DFT results

Crystal; Symmetry; Theory; Result
rhombohedral W2Mo5; R-3m; DFT (r2SCAN); "field gradient Vzz (W) -0.84 ×10²¹ V/m²; field gradient's asymmetry (W) 0.00"
tetragonal Sc4TiIn3; I4/mmm; DFT (r2SCAN); "field gradient Vzz (Sc) -0.81 ×10²¹ V/m²; field gradient's asymmetry (Sc) 0.76; quadrupole coupling size (Sc) 4.31 MHz; highest NQR line (Sc) 0.868 MHz; field gradient Vzz (Ti) -0.54 ×10²¹ V/m²; field gradient's asymmetry (Ti) 0.00"
orthorhombic V3GaN; Cmcm; DFT (r2SCAN); states at the Fermi level 0.49 per eV per atom
KCuPaTe3; Cmcm; r2SCAN+rVV10; volume 31.9 Å³ per atom